Calculated properties

[r2SCAN on HSE06 geometries] corundum (alumina), hydrogen-hydrogen pair (H(i)–H(i)), q = +1, S = 1/2, approximately C1 symmetry (remark: this charge is never the stable one): sum of Al atomic spin populations = 0.01 electrons, sum of H atomic spin populations = 0.55 electrons, sum of O atomic spin populations = 0.44 electrons